Computed values

| crystal | space group | system | experimental value | theory | remark | result |
|---|---|---|---|---|---|---|
| ZrMo7S16 | Cm | - | - | r2SCAN+D4 | - | total magnetic moment per atom 0.00 μB/atom |
| Sr₂ScIrO₆ | C2/m, monoclinic | point defect Va_{O}[0], O-rich | - | r2SCAN | - | energy of formation 3.80 eV |
| TlNdSe₂ | R-3m, rhombohedral | (0001) face | - | r2SCAN | may be polar | surface energy per unit area 0.69 J/m² |
| HfWO₄ | P-1, triclinic | - | - | r2SCAN | - | total magnetic moment per atom 0.00 μB/atom |
| AgSbTe₂ | R-3m, rhombohedral | - | AgSbTe2 (Fm-3m): formation enthalpy -0.115 eV/atom (298 K, EMF) | PBEsol | - | E_form -0.08 eV/atom |
| Pb₃CdNb₂O₉ | Cm, monoclinic | point defect Va_{O}[0] | - | r2SCAN | - | total magnetic moment change ΔM upon vacancy formation 0.00 μB |
| Hg₂BeTe₃ | Cmc2₁, orthorhombic | point defect Nᵢ | - | r2SCAN+rVV10 | - | effective volume of one added nitrogen atom 10.1 Å³; M_tot(host cell + one N atom) − M_tot(host cell) 0.00 μB |
| Dy2PtAl4Si2 | I4/mmm | (103) surface | - | r2SCAN | - | electron work function 3.19 eV |